DFT results

| formula | symmetry | system | method | remark | total spin moment per cell [Bohr magnetons] | largest atomic spin magnetic moment [Bohr magnetons] |
|---|---|---|---|---|---|---|
| corundum-type indium(III) sulfide | - | Nb dopant on an In site, 1 in 12 | N12 | doubtful: the moment doesn't fit the electron count, so bands are partly filled on this k-mesh | 0.626 | 0.296 |
| Na₂SiTeO₆ | R3 | Ta dopant on a Te site, 1 in 4 | TASK | - | 0.996 | 0.142 |